Calculated properties

| Formula | Case | Functional | Remark | Result |
|---|---|---|---|---|
| Si-terminated C49-TiSi2(021) surface with one Si atom of its top plane replaced by Ta | axes a < c < b | r2SCAN+rVV10 on rescaled rev-vdW-DF2 geometries | the same calculation in rev-vdW-DF2 missed its lab check on pure metals; the real surface would probably be partly covered by its own adatoms; metastable, as the impurity lies lower away from the site | Ta-for-Si substitution energy vs. solid tantalum and silicon 1.96 eV; E_seg (vs. equivalent site 5.4 Å deep, negative when this site is preferred) 0.57 eV |
| Hf substituting for one N atom in the outermost layer of the TiN(100) surface | optimized geometry has Hf off its nominal site | RPBE on rescaled rev-vdW-DF2 geometries | the same calculation in rev-vdW-DF2 missed its lab check on pure metals; metastable, as the impurity lies lower away from the site | substitutional formation energy of Hf on the N site relative to bulk Hf and NH3(g) − 3/2 H2 4.71 eV; E_seg (vs. equivalent site 4.3 Å deep, negative when this site is preferred) -5.71 eV |
| Ni in place of one Si atom 3.8 Å below the Co/Si-terminated CoSi2(110) surface | - | BEEF-vdW on rescaled rev-vdW-DF2 geometries | the same calculation in rev-vdW-DF2 missed its lab check on pure metals | formation energy of substitutional Ni with respect to elemental solid Si and ferromagnetic bulk Ni 0.93 eV |
| S_Ti in Ti(0001) (site depth 2.2 Å) | - | RPBE on rescaled rev-vdW-DF2 geometries | the same calculation in rev-vdW-DF2 missed its lab check on pure metals; magnetic, but relaxed without spin; a whole plane shifted sideways, so it may depend on the slab's size | S_Ti defect formation energy with chemical potentials from gas-phase H2S minus H2 for S and the elemental solid for Ti -0.96 eV; E_seg (vs. equivalent site 4.5 Å deep, negative when this site is preferred) -0.35 eV |